First-principles data

1. AlTa2W5 [Pm]: HSE06 calculated band gap 0.0 eV
2. AuCu2GaTe4 [I-42m], neutral Te vacancy, 32-atom cell: PBEsol average DOS within approximately ±0.4 eV of the Fermi level 0.480 states/eV per atom